| compound | space group | theory | unscreened intraband plasma energy [eV] | smallest principal Drude plasma energy ħω_p [eV] | position of the lowest plasmon resonance [eV] | LSPR quality factor −ε′/ε″ (λ = 633 nm) | total solar absorptance of an opaque surface [%] | daylight transmission at 10 nm thickness [%] |
|---|---|---|---|---|---|---|---|---|
| SrNi2Al9 | P6/mmm | r2SCAN | 4.22 | 3.89 | 14.77 | 0.02 | 37 | 11 |
| Sc2Hf5Zr4 | C2/m | r2SCAN | 3.30 | 3.22 | 8.05 | 0.37 | 38 | 30 |